First-principles data

| compound | symmetry | functional | remark | density of states within about 0.2 eV of the Fermi level [states/eV per atom] | mean Fermi velocity [10⁵ m/s] | spin polarisation near the Fermi level [%] | largest spin moment on one atom [μB] |
|---|---|---|---|---|---|---|---|
| MnFePd₂ | I4̄m2, no. 119 | GGA-PBEsol | not the ground state | 0.738 | 3.255 | -57.92 | 3.666 |